| compound | case | method | remark | oxygen-17 quadrupolar coupling C_Q [MHz] |
|---|---|---|---|---|
| a-InGaZnO4 obtained at a quenching rate of 270 K ps⁻¹ | O atom (bonded to 2 In and 3 Zn; to 1 In and 3 Zn without the defect; 1.83 Å from the defect) at interstitial H (charge -1; as a hydroxyl; nearest metals Zn at 2.2 Å, Zn at 2.3 Å, In at 2.5 Å, In at 2.6 Å and In at 2.7 Å) | HSE06 on r²SCAN geometries | such values missed their lab check; a learned potential made the glass; metals trap two of the electrons, and in HSE06 such forms are almost never as stable as charge +1; includes a lasting rearrangement of the glass | -2.67 |